Simulation summary

Compound & Symmetry & Case & Functional & Enthalpy of formation [eV per atom] \\
\hline
Ir₂Os₂Th₃Si₄ & Immm & - & r2SCAN & -0.99 \\
ZnThAsN & P4/nmm & - & r2SCAN & -1.32 \\
Cu3Ta2O8 & P-1 & - & PBEsol & -1.76 \\
Hg(OH)F & P212121 & - & r²SCAN+rVV10 & -1.17 \\
In₂Fe₅Ti₆ & Cmmm & - & r2SCAN & -0.19 \\
La₂GeS & R3̄m & non-spin-polarized & r²SCAN+rVV10 & -1.65 \\
GaCu₂Sc₃ & F4̄3m & - & r2SCAN & -0.33 \\
Co₄Cu₃CsGe₂O₁₂ & P321 & non-spin-polarized & r²SCAN+U & -1.40 \\